Calculated properties

Crystal  Case  Functional  Remark  E(layer 4, between dimer rows) − E(layer 9) [eV]  Layer-9-to-layer-6 segregation energy, negative values favour segregation [eV]
clean Si(001)-2×1 with +3.0% in-plane biaxial strain  neutral S atom on Si's site, 2.51 nm² surface cell  RPBE//r²SCAN+rVV10  r2SCAN+rVV10 missed its lab check; a bare dimer is flat rather than buckled in some state; its electronic state is in doubt; on this stretched face a flat dimer may be lower; the dopant has lost some of that site's bonds; the reference's carrier lies at the surface, so it depends on that one's depth  -0.32  -0.26